Computed values

r2SCAN+rVV10 run on O-covered W(110) (0.50 ML, threefold sites, 2×1), surface W atom (bonded to O and 10 W, and to S of the adsorbate; 1.1 Å below the adsorbate-free surface's top heavy atom) beside the adsorbed product of the step H2S → SH* + H* (H2S dissociates at a bond to H), coverage 0.88 per nm² (remark: the product may have lower forms) finished: bond length d(W-O) = 2.12 Å, minimum bond distance r_min(W–W) = 2.64 Å, longest W–W bond length = 3.22 Å, W(surface)-S(adsorbate) bond distance = 2.48 Å
hybrid DFT (HSE06) run on HfZrO4 (space group Pc), Ga on Hf's site next to a vacancy of O, polar orthorhombic phase, Hf and Zr in alternate (001) planes, charge -2, spin 1/2, on the O site with 2 Hf and 1 Zr at a mean 2.11 Å, about C1 symmetry, nucleus: Zr with 7 O at 2.04 to 2.25 Å, 3.52 Å from the atom with the most spin (remark: hardly checked against measurements for such a metal; the orbital term is left out, and may be large; the isotropic part lacks core polarization) finished: ⁹¹Zr anisotropic hyperfine coupling constant b (A∥ = a + 2b) = -0.80 MHz
r2SCAN+rVV10//rev-vdW-DF2 run on reaction Al(CH3CH(CH2)CH3)3* → Al(CH3CH(CH2)CH3)2* + CH3CH(CH2)CH3* on Al-terminated RuAl(100) precovered with 6.2 CO per nm², 1.61 nm² cell (remark: the same calculation in rev-vdW-DF2 missed its lab check on clean surfaces' barriers; the barrier may be far too high, as the path may not begin at the reactant's lowest pose; the layer rearranges into a higher form than its reference, and a lower one may exist; the clean surface was searched harder than the layer; only an estimate, as no saddle converged; it binds differently on the clean surface) finished: ΔΔE_TS (covered − clean, each vs. gas phase) = 0.35 eV
HSE06 at r2SCAN's lattice run on cubic In2O3, nitrogen substituting for oxygen adjacent to an indium monovacancy, charge 0, C1 symmetry, local vibrational mode: the highest of 2, mainly a stretch of O-N (remark: its lab check passed, but had no case like this) finished: harmonic vibrational wavenumber = 1555 1/cm
DFT (PBEsol) run on adsorbed In monomer at a type-B step (triangular microfacet) on Au(111) (remark: the same calculation in r2SCAN+rVV10 missed its lab check on metal adatoms) finished: adsorption energy at the step foot, relative to the free atom (negative = bound) = -3.674 eV
hybrid DFT (HSE06) run on AlN, molybdenum substituting for aluminum, charge -1, spin 2, about C1 symmetry, nucleus: Al with 4 N at 1.86 to 1.91 Å, 3.13 Å from the atom with the most spin finished: site spin magnetisation (Voronoi-cell integration) = 0.021 electrons, integrated s spin density inside the atomic PAW sphere = 0.002 electrons, p-orbital spin population in the atom's PAW sphere = 0.004 electrons, N_d↑ − N_d↓ in the atom's PAW sphere = 0.003 electrons
hybrid DFT (HSE06) run on H interstitial near the amorphous Al2O3/bixbyite In2O3(001) interface, 0.6 Å into the amorphous Al2O3 from interface 2, bonded to 1 O at charge +1, bonded to 2 Al at charge -1 (remark: one site in one model; one charge is only metastable; this method missed its lab check; includes rebonding) finished: mass-weighted displacement ΔQ between charge states +1 and 0 = 7.4 amu^½ Å
RPBE run on Ga at the coincidence interface of Cu(111) with Ta-terminated WC-type TaN(0001), one solute atom per 0.66 nm², matched at 4:3 surface cells, rotated by 30°, TaN strained by -0.6% and -0.6% (remark: not checked against measurements; an idealized interface, with no sites tried inside the TaN) finished: segregation energy at the preferred site with respect to the substitutional position in bulk Cu (negative = exothermic) = -0.22 eV